Task: estimate the r2SCAN+rVV10 shifted to the HSE06 gap result for C11H6N2O in P21/c.
Answer: onset of direct absorption at 1 per μm 3.79 eV, calculated onset above band gap 0.01 eV, onset of direct absorption at 10 per μm 3.82 eV, direct absorption at 589 nm 0.00 per μm and efficiency of an ideal solar cell 0.5 μm thick by direct absorption 0.3 %

Task: estimate the r2SCAN+U shifted to the HSE06 gap result for orthorhombic CsNiIrF6 in #74.
Answer: onset of direct absorption at 1 per μm 3.99 eV, calculated onset above band gap 0.21 eV, onset of direct absorption at 10 per μm 4.49 eV, direct absorption at 589 nm 0.00 per μm and efficiency of an ideal solar cell 0.5 μm thick by direct absorption 0.0 %

Task: estimate the r2SCAN shifted to the HSE06 gap result for orthorhombic Al2MoO4(SeO3)2 in #62.
Answer: onset of direct absorption at 1 per μm 5.02 eV, calculated onset above band gap 0.03 eV, onset of direct absorption at 10 per μm 5.40 eV, direct absorption at 589 nm 0.00 per μm and efficiency of an ideal solar cell 0.5 μm thick by direct absorption 0.0 %

Task: estimate the r2SCAN+rVV10 shifted to the HSE06 gap result for CdMoPoO6 in P-421m.
Answer: onset of direct absorption at 1 per μm 4.35 eV, calculated onset above band gap 0.26 eV, onset of direct absorption at 10 per μm 4.47 eV, direct absorption at 589 nm 0.00 per μm and efficiency of an ideal solar cell 0.5 μm thick by direct absorption 0.0 %

Task: estimate the r2SCAN+rVV10 shifted to the HSE06 gap result for orthorhombic C2H6ClN5 in #19.
Answer: onset of direct absorption at 1 per μm 5.79 eV, calculated onset above band gap 0.03 eV, onset of direct absorption at 10 per μm 5.94 eV, direct absorption at 589 nm 0.00 per μm and efficiency of an ideal solar cell 0.5 μm thick by direct absorption 0.0 %

Task: estimate the r2SCAN shifted to the HSE06 gap result for monoclinic Na2HoTmS4 in #10 (remark: 4f levels left out).
Answer: onset of direct absorption at 1 per μm 4.09 eV, calculated onset above band gap 0.85 eV, onset of direct absorption at 10 per μm 4.16 eV, direct absorption at 589 nm 0.00 per μm and efficiency of an ideal solar cell 0.5 μm thick by direct absorption 0.0 %

Task: estimate the r2SCAN+U+rVV10 shifted to the HSE06 gap result for orthorhombic K2NaMnBr5 in #36.
Answer: onset of direct absorption at 1 per μm 4.99 eV, calculated onset above band gap 0.22 eV, onset of direct absorption at 10 per μm 5.39 eV, direct absorption at 589 nm 0.00 per μm and efficiency of an ideal solar cell 0.5 μm thick by direct absorption 0.0 %

Q: What does r2SCAN shifted to the HSE06 gap give for Rb3Y(AsO4)2 in P-3m1?
A: The onset of direct absorption at 1 per μm is 6.66 eV, the calculated onset above band gap is 0.89 eV, the onset of direct absorption at 10 per μm is 7.01 eV, the direct absorption at 589 nm is 0.00 per μm and the efficiency of an ideal solar cell 0.5 μm thick by direct absorption is 0.0 %.

Q: What does r2SCAN+rVV10 shifted to the HSE06 gap give for tetragonal TlLaTiO4 in #129?
A: The onset of direct absorption at 1 per μm is 3.60 eV, the calculated onset above band gap is 0.04 eV, the onset of direct absorption at 10 per μm is 3.66 eV, the direct absorption at 589 nm is 0.00 per μm and the efficiency of an ideal solar cell 0.5 μm thick by direct absorption is 0.9 %.

Q: What does r2SCAN shifted to the HSE06 gap give for monoclinic KRhF4 in #15?
A: The onset of direct absorption at 1 per μm is 3.29 eV, the calculated onset above band gap is 0.09 eV, the onset of direct absorption at 10 per μm is 3.89 eV, the direct absorption at 589 nm is 0.00 per μm and the efficiency of an ideal solar cell 0.5 μm thick by direct absorption is 2.3 %.

Task: estimate the r2SCAN shifted to the HSE06 gap result for K3Cd2PuO6 in C2/m.
Answer: onset of direct absorption at 1 per μm 3.74 eV, calculated onset above band gap 0.82 eV, onset of direct absorption at 10 per μm 5.59 eV, direct absorption at 589 nm 0.00 per μm and efficiency of an ideal solar cell 0.5 μm thick by direct absorption 1.1 %

Task: estimate the r2SCAN+U+rVV10 shifted to the HSE06 gap result for tetragonal Rb4Mn3Cl10 in #139.
Answer: onset of direct absorption at 1 per μm 5.67 eV, calculated onset above band gap 0.25 eV, onset of direct absorption at 10 per μm 5.78 eV, direct absorption at 589 nm 0.00 per μm and efficiency of an ideal solar cell 0.5 μm thick by direct absorption 0.0 %

Task: estimate the r2SCAN+rVV10 shifted to the HSE06 gap result for monoclinic C14H16CdN2O6 in #14.
Answer: onset of direct absorption at 1 per μm 4.90 eV, calculated onset above band gap 0.05 eV, onset of direct absorption at 10 per μm 5.02 eV, direct absorption at 589 nm 0.00 per μm and efficiency of an ideal solar cell 0.5 μm thick by direct absorption 0.0 %

Task: estimate the r2SCAN+rVV10 shifted to the HSE06 gap result for Co(CH4N2S)2(SCN)2 in P-1.
Answer: onset of direct absorption at 1 per μm 3.47 eV, calculated onset above band gap 0.11 eV, onset of direct absorption at 10 per μm 4.24 eV, direct absorption at 589 nm 0.00 per μm and efficiency of an ideal solar cell 0.5 μm thick by direct absorption 1.4 %

Task: estimate the r2SCAN shifted to the HSE06 gap result for orthorhombic CsMoSbO6 in #46.
Answer: onset of direct absorption at 1 per μm 3.97 eV, calculated onset above band gap 0.09 eV, onset of direct absorption at 10 per μm 4.12 eV, direct absorption at 589 nm 0.00 per μm and efficiency of an ideal solar cell 0.5 μm thick by direct absorption 0.0 %

Q: What does r2SCAN+rVV10 shifted to the HSE06 gap give for orthorhombic BaMnSnS4 in #43?
A: The onset of direct absorption at 1 per μm is 3.21 eV, the calculated onset above band gap is 0.04 eV, the onset of direct absorption at 10 per μm is 3.39 eV, the direct absorption at 589 nm is 0.00 per μm and the efficiency of an ideal solar cell 0.5 μm thick by direct absorption is 2.8 %.